With RPBE//rev-vdW-DF2, we obtain for Mo(HF)(NH)F2/β-Mo2N(001) (mixed Mo/N termination) (remark: the same calculation in rev-vdW-DF2 missed its lab check; some starts fell apart, so it may be short-lived) a formation energy referenced to solid Mo and gas-phase HF, NH3 and H2 of -1.50 eV. Calculations on NiCl adsorbed on Ni-terminated δ-Ni2Si(100) (axes b < a < c) with rev-vdW-DF2 (remark: this method missed its lab check) yield an energy of formation from Ni(s), HCl(g) and H2(g) of -1.35 eV. With HISS, we obtain for an O vacancy near the interface of amorphous SiO2 on monolayer MoS2 (1.8 Å into the amorphous SiO2 from interface 1, at a site bonded to 2 Si, Fermi level at the VBM of monolayer MoS2, against O2 molecules) (remark: one site in one model; not converged with the cell's size; not checked against measurements) an E_f (q = +1) of 6.42 eV. Calculations on a single Cl-for-O substitution in a low-density model of amorphous InGaZnO4 at 5.24 g/cm³ (at an O site originally bonded to Ga at 1.81 Å, Ga at 1.86 Å, Zn at 2.00 Å, Fermi level at the conduction band minimum, against ½Cl2 and ½O2) with HSE06 (relaxed in HSE06) (remark: a learned potential made the glass; not checked against measurements; one site in one model) yield an E_f (q = +1) of 1.69 eV. With rev-vdW-DF2, we obtain for cyclo-CCH(O)CH2CH2CCHCH2CH2_ads at the Rh(111) surface (remark: this method missed its lab check) a ΔE_form with H2O, CH4 and H2 gases as the energy reference of 7.11 eV. With r²SCAN, we obtain for the O2 interstitial in amorphous In-Zn oxide with a cation ratio of In:Zn = 1:1 (at a site beside a void where it rests at charge 0 as a triplet O2 molecule, with O bonded to no metal, and O bonded to no metal, Fermi level at the conduction band minimum, against O2 gas) (remark: a learned potential made the glass; not checked against measurements, and a related check on crystals missed; without dispersion; one site in one model) an E_f (q = 0) of 0.47 eV and an E_f (q = -1) of 0.21 eV. With GGA-PBEsol, we obtain for the homoepitaxial Ir adatom on fcc Ir(100) (ideal cut) (remark: not checked against measurements) a formation energy referenced to the bulk of 0.97 eV. Calculations on an O vacancy near the a-HfO2/monolayer-WS2 interface (4.2 Å into the amorphous HfO2 from interface 1, at a site bonded to 3 Hf, Fermi level at the VBM of monolayer WS2, against O2 molecules) with HSE06+D3(BJ) (remark: one site in one model; a lower structure may be missing; not checked against measurements) yield an E_f (q = +2) of 1.64 eV. Calculations on a-In-Ga-O (In:Ga = 1:2) containing an O_i defect (at a site where it rests at charge 0 as a peroxide ion, with O bonded to Ga at 2.00 Å, In at 2.27 Å, and O bonded to Ga at 1.91 Å, Ga at 2.02 Å, Fermi level at the conduction band minimum, against ½O2) with HISS (remark: a learned potential made the glass; not checked against measurements, and a related check on crystals missed; a single hole may be bound too weakly; one site in one model) yield an E_f (q = -1) of -0.28 eV. With rev-vdW-DF2, we obtain for MoCp(CO)2 adsorbed on Mo(111) (remark: this method missed its lab check) a formation energy referenced to solid Mo and gas-phase CH4, H2O and H2 of 5.39 eV. With RPBE//rev-vdW-DF2, we obtain for CH2CNC adsorbed on Ru(10-15) (remark: the same calculation in rev-vdW-DF2 missed its lab check) a ΔE_form with CH4, NH3 and H2 gases as the energy reference of 4.64 eV. With r2SCAN+rVV10//rev-vdW-DF2, we obtain for Cu(acac) adsorbed on Cu(111) (acac: acetylacetonate) (remark: the same calculation in rev-vdW-DF2 missed its lab check) a formation energy referenced to solid Cu and gas-phase CH4, H2O and H2 of 5.73 eV. With RPBE//rev-vdW-DF2, we obtain for SiF* on Si-terminated TiSi2(021) (C49 phase, cell with a < c < b) (remark: the same calculation in rev-vdW-DF2 missed its lab check) a ΔE_form with HF, SiH4 and H2 gases as the energy reference of -1.37 eV. With r2SCAN+rVV10//rev-vdW-DF2, we obtain for Al(CH3CH(CH2)CH3)3Br on Al-terminated Al3Ti(110) (remark: the same calculation in rev-vdW-DF2 missed its lab check) a formation energy referenced to solid Al and gas-phase HBr, CH4 and H2 of 6.08 eV. Calculations on CH2N* on Si-terminated Mo3Si(110) with RPBE//rev-vdW-DF2 (remark: the same calculation in rev-vdW-DF2 missed its lab check) yield a ΔE_form with CH4, NH3 and H2 gases as the energy reference of 1.77 eV. Calculations on the NH2 adsorbate on an ε-TaN(10-11) slab with N termination with r2SCAN+rVV10//rev-vdW-DF2 (remark: the same calculation in rev-vdW-DF2 missed its lab check) yield a formation energy with NH3(g) and H2(g) as reference states of -2.09 eV. Calculations on Al(N(CH3)2)(EtCp) adsorbed on Al/Co-terminated CoAl(110) with RPBE//rev-vdW-DF2 (remark: the same calculation in rev-vdW-DF2 missed its lab check) yield a formation energy referenced to solid Al and gas-phase CH4, NH3 and H2 of 9.20 eV. Calculations on a Si vacancy near the interface of SiO2 on 4H-SiC(11-20) (5.3 Å into the 4H-SiC from interface 2, at a site bonded to 4 C, Fermi level at the VBM of 4H-SiC, against Si) with HSE (remark: one site in one model; the defect moves or rebonds away from this site; not checked against measurements) yield an E_f (q = +2) of 4.14 eV, an E_f (q = +1) of 5.40 eV and an E_f (q = 0) of 7.33 eV. Calculations on CH2NCH2CH2N adsorbed on Al/Ni-terminated NiAl(110) with optB88-vdW//rev-vdW-DF2 (remark: the same calculation in rev-vdW-DF2 missed its lab check) yield a ΔE_form with CH4, NH3 and H2 gases as the energy reference of 2.96 eV. Calculations on SiFI2/RuSi(110) (CsCl-type, Ru/Si-terminated) with rev-vdW-DF2 (remark: this method missed its lab check) yield a formation energy referenced to gas-phase HF, SiH4, HI and H2 of -4.75 eV. Calculations on N-doped amorphous In-Ga-O (one N_O, In:Ga = 1:1) (at an O site originally bonded to Ga at 1.81 Å, In at 2.05 Å, In at 2.21 Å, Fermi level at the conduction band minimum, against ½N2 and ½O2) with DD-PBE0 (remark: a learned potential made the glass; not checked against measurements, and a related check on crystals missed; one site in one model) yield an E_f (q = +1) of 5.96 eV and an E_f (q = -1) of 3.60 eV. With optB88-vdW//rev-vdW-DF2, we obtain for surface-bound CN on IrSi (011) in the b < a < c axis setting, Si-terminated (remark: the same calculation in rev-vdW-DF2 missed its lab check) a ΔE_form with CH4, NH3 and H2 gases as the energy reference of 2.27 eV. Calculations on O at an interstitial site in amorphous In-Ga-Zn oxide (In:Ga:Zn = 2:1:1 at. ratio) (at a site where it rests at charge 0 as a peroxide ion, with O bonded to Ga at 1.87 Å, In at 2.22 Å, and O bonded to Zn at 2.12 Å, In at 2.13 Å, In at 2.50 Å, Fermi level at the conduction band minimum, against ½O2) with HSE (remark: a learned potential made the glass; not checked against measurements, and a related check on crystals missed; a single hole may be bound too weakly; one site in one model; includes a lasting rearrangement of the glass) yield an E_f (q = -1) of 0.61 eV. With optB88-vdW//rev-vdW-DF2, we obtain for Ti(C2H5)CpCl2 adsorbed on Al-terminated γ-TiAl(110) (remark: the same calculation in rev-vdW-DF2 missed its lab check) a formation energy referenced to solid Ti and gas-phase CH4, HCl and H2 of 2.28 eV.